Computed values

According to r²SCAN+SOC, Cu substituting for Zn in Ba3Au2Zn2P4 (P-3m1) (1 in 8) (remark: doubtful: it includes the strain energy of another functional's geometry) has a substitution energy of 0.50 eV.
According to mBEEF, Al₂LaSiSn (#63) has a volume of 21.9 Å³/atom.
According to PBEsol, LaTe₄Tl₅ (#12) has a formation energy of -0.52 eV/atom.
At the SOGGA11 level, a neutral W vacancy (site 1 of 3) in TaW7 (P-4m2) (32-atom cell) shows a density of states within about 0.4 eV of the Fermi level of 0.640 states/eV per atom.
At the r2SCAN level, the (101̄0) surface plane of AuBi₂Ni (#164) (slab thickness = 3.8 Å) shows a mean distance to the nearest neighbour of 2.692 Å, a distance between the film's outermost nuclei of 2.130 Å and a shortest distance between two atoms of 2.681 Å.
According to r²SCAN+D3(BJ), a two-dimensional structure of Br₂NbO (#2) (layer count 1) (remark: doubtful) has a hole mass (harmonic mean over directions) of 4.527 m_e.
At the r²SCAN+SOC level, AgAu₂Zn (#166) (remark: doubtful: it includes the strain energy of another functional's geometry) shows a formation energy of -0.11 eV/atom.
According to HSE06, the (111) surface plane of BRh₆Sc₂ (#225) (slab thickness = 18.3 Å) has a theoretical band gap of 0.00 eV.